Calculated properties

| crystal | space group | theory | electronic density of states near the Fermi level (within about 0.4 eV) [states/eV per atom] |
|---|---|---|---|
| tetragonal Ta-Nb compound Ta<sub>7</sub>Nb | I4/mmm, tetragonal | HSE06 | 1.105 |